First-principles data

1. amorphous InGaZnO4 with a low mass density of 4.75 g cm⁻³, Ga atom (neighbours O at 1.82, 1.83 and 1.89 Å; H at 1.59 Å; nearest metal In at 3.19 Å; 1.59 Å from the defect) at an O vacancy holding one H (charge +1; as H on metal; the missing O was bonded to 2 In and 1 Ga; nearest metals Ga at 1.8 Å, In at 2.3 Å, In at 2.4 Å, Ga at 3.3 Å and Zn at 3.4 Å): HSE06 ΔSCF on r2SCAN geometries (remark: not checked against measurements; a learned potential made the glass; without the cell's charged background, about 0.2 eV higher per unit of positive charge) Ga 2p core-level binding energy shift relative to the Ga average in the defect-free film 0.16 eV